Simulation summary

Ti$_3$Ru$_2$ (No. 123); DFT-r2SCAN; volume 14.9 Å³ per atom